Task: estimate the r2SCAN meta-GGA result for $\mathrm{Na_{Hf}}$ in m-hafnium oxide (μ$_{tot}$(q = 0) = 1 μB, μ$_{tot}$(q = -1) = 0 μB, q = -1 in a metastable atomic configuration) (remark: the host also self-traps holes; such energies were too low in their lab check).
Answer: vertical photoionization energy for hole emission from charge state 0 2.32 eV